DFT results

r2SCAN+rVV10 run on amorphous SiO2 with 4.1 OH per nm², band of the antisymmetric Si-O stretch of OH bonded to Si (mixed with the bend of OH bonded to Si; one mode per cell) at the reacting site after the step O-H* + SiMe3Cl → O-SiMe3* + HCl, 1.5 nm² cell (remark: not checked against measurements; one small patch, and a learned potential made the glass; the product may have lower forms) finished: infrared intensity (per cell, field normal to the surface) = 7.9 km/mol